Q: What does r2SCAN give for an O vacancy in a stack of amorphous Al2O3 between Ru(0001) electrodes (2.2 Å from the electrode's outer plane at interface 2, at a site bonded to 2 Al + 1 Ru, 10.5×10¹³ per cm²) (remark: one site in one model)?
A: The Bader electrons gained by the electrode from the defect is 1.34 and the shortest distance d(Al–Ru) across the vacancy site is 2.55 Å.

Q: What does r2SCAN-D4//ωB97X-D3(BJ) give for the vapor-phase conversion of PtCl₂(CO) into Pt(C₂H₅)Cl₂I(CO) via CH₃CH₂I oxidative addition (remark: the same calculation in ωB97M-V missed its lab check on transition metals' reaction enthalpies)?
A: The enthalpy of reaction at 298 K is -89.2 kJ mol⁻¹.

Task: estimate the rev-vdW-DF2//r2SCAN+rVV10 result for the reaction Ru(EtCp)2 → C14H17Ru* + H* (by C-H scission, on the surface's metal atoms; Ru(EtCp)2 = bis(ethylcyclopentadienyl)ruthenium) at a full inhibitor layer of butanal (bound by butanal → C4H7O* + ½ H2; 5.6 per nm²), less one molecule per cell, on clean TiN(100) (1.78 nm² supercell) (remark: not checked against measurements; a higher saddle may lie on the way; an unconfirmed saddle).
Answer: saddle-point energy relative to the isolated reactants 1.91 eV, barrier height measured from the adsorbed state 2.43 eV and ΔE‡ shift of the TS level by the inhibitor (inhibited − uninhibited, best site on each) 1.43 eV

Q: What does ωB97M-V//ωB97X-D3(BJ) give for the gas-phase dissociation TiCpF⁻ → TiCp + F⁻ (remark: not checked against measurements; a ground state's spin is unsure)?
A: The dissociation energy at 0 K is 3.70 eV.

Task: estimate the harmonic transition-state theory on optB88-vdW//rev-vdW-DF2 result for the reaction Ti(C2H5)CpCl2* → Ti(C2H4)CpCl2* + H* on Al-terminated Al3Ti(110) (remark: the same calculation in rev-vdW-DF2 missed its lab check on barriers; a bond is so stretched that an adsorbate may be little more than its pieces; the barrier may be too low, as DFT didn't follow the whole path; the barrier may be far too high, as the path may not begin at the reactant's lowest pose).
Answer: log10(k1/s⁻¹), forward step, T = 200 °C 3.9, log10(k1/s⁻¹), forward step, T = 300 °C 5.4 and log10(k1/s⁻¹), forward step, T = 400 °C 6.5

Q: What does ωB97M-V//r2SCAN+rVV10 give for BF₃ adsorbate on hydroxylated monoclinic HfO₂(1̄11) with surface densities of 2.3 nm⁻² terminal OH, 2.3 nm⁻² bridging OH and 2.3 nm⁻² H₂O (associative (non-dissociative) adsorption at 0.76 nm⁻²) (remark: not checked against measurements; a bond of the surface opens)?
A: The adsorption energy, negative when adsorption is favourable is -1.96 eV.

Q: What does CCSD(T)//ωB97X-D3(BJ) give for gaseous Ni(NH2) (name: amidonickel) (remark: not checked against measurements; spin-contaminated)?
A: The vertical ionization potential is 7.61 eV, the AIE is 7.63 eV and the electron affinity (vertical) is 0.76 eV.

Task: estimate the rev-vdW-DF2 result for CCHCHC* → CCHCC* + H* on Mo(110) (remark: this method missed its lab check).
Answer: barrier height from the adsorbed reactant to the transition state 0.96 eV

Q: What does PBEsol on HSE06 geometries give for a vacancy of Sr next to interstitial H in tetragonal SrTiO3 (I4/mcm) (charge 0, spin 1/2, about C1 symmetry, nucleus: O with 2 Ti at 1.88 to 1.98 Å and 3 Sr at 2.70 to 2.78 Å, 2.76 Å from the atom with the most spin) (remark: this charge is never the stable one; some of the distortion may be the host's own)?
A: The Fermi contact hyperfine coupling a_iso of ¹⁷O is -3.52 MHz, the b(¹⁷O) in A∥ = a + 2b is -9.57 MHz and the net unpaired spin inside the atomic Voronoi polyhedron is 0.061 electrons.

Task: estimate the ωB97M-V//ωB97X-D3(BJ) result for anion dissociation (SiHF₂Br⁻ → SiF₂Br⁻ + H, gas phase) (remark: not checked against measurements).
Answer: dissociation energy at 0 K 1.29 eV

Q: What does r2SCAN+rVV10 give for one Ni atom on free-standing monolayer h-BN with a six-atom hole (one ring) whose 6 rim atoms each carry one H (in its adsorbed configuration) (remark: the atom pulls one of the sheet's from its place)?
A: The Bader charge of Ni is 0.12 e, the Hirshfeld magnetic moment of Ni is 0.00 μ_B, the M_tot is 0 μ_B, the closest Ni–H distance is 1.43 Å, the closest Ni–B distance is 1.91 Å and the closest Ni–N distance is 2.04 Å.

Task: estimate the PBE0-D3(BJ)//ωB97X-D3(BJ) result for gaseous TeCl(NMe2) (name: chloro(dimethylamido)tellurium) (remark: not checked against measurements).
Answer: vertical ionization potential 8.19 eV, AIE 7.72 eV, electron affinity (vertical) 0.29 eV, adiabatic electron affinity 1.54 eV and anion VDE 2.84 eV

Task: estimate the r2SCAN+rVV10 result for brookite TiO2 with 2 Zn for Ti and 2 O vacancies in 8 formula units (minimum-energy configuration among those examined, symmetry P21, at zero applied stress) (remark: not checked against measurements; the brookite cell's phonons weren't tested).
Answer: smallest lattice constant 5.225 Å, length of the second-longest cell vector 5.552 Å, longest unit-cell edge 9.733 Å, volume per formula unit 34.94 Å3 and maximum deviation of the atoms from their ideal crystallographic positions 1.30 Å

Q: What does ωB97M-V/SMD//B3LYP-D4 give for the aqueous cleavage of the Si-O bond of Si(OSiH3)2(NH2)-OSiH3 (a cluster model of silicon oxynitride) by water (3 further explicit waters, in pure water, associative path) (remark: this method missed its lab check)?
A: The Gibbs free energy of the reactant complex relative to the separated reactants at 25 °C is 23.8 kJ mol⁻¹, the free energy of TS1 with respect to the isolated reactants at 25 °C (Si–O formation with 3 H transfers) is 83.4 kJ mol⁻¹, the relative Gibbs energy of the intermediate adduct (25 °C, separated reactants taken as zero) is -8.3 kJ mol⁻¹, the relative Gibbs energy of TS2 (Si-O cleavage and H transfer, 25 °C, separated reactants = 0) is 71.0 kJ mol⁻¹ and the product-complex free energy at 25 °C, referenced to the free reactants is 4.5 kJ mol⁻¹.

Task: estimate the r2SCAN ΔSCF on r2SCAN+rVV10 geometries result for an O atom (in a molecule with no bond to the surface; bonded to Ru; one of 4 alike) of intact adsorbed RuO4 on amorphous Al2O3 with 7.2 OH per nm² (coverage 0.90 per nm²) (remark: not checked against measurements; one small patch, and a learned potential made the glass; the surface is metastable, as it has a lower form; less sure, as electrons probably drifted into a level that the hole pulls down; a charge-transfer final state, so the main line may lie higher).
Answer: O 1s binding energy shift relative to O bonded to Ru in gas-phase RuO₄ -2.51 eV and final-state component ΔE_final of the O 1s shift from O bonded to Ru in RuO₄ gas -1.87 eV

Q: What does r2SCAN+rVV10 on rescaled rev-vdW-DF2 geometries give for W substituting for one Rh atom at a depth of 5.2 Å in Rh(110) (remark: the same calculation in rev-vdW-DF2 missed its lab check on pure metals)?
A: The formation energy of substitutional W on the Rh site (referenced to the elemental solids) is -1.08 eV.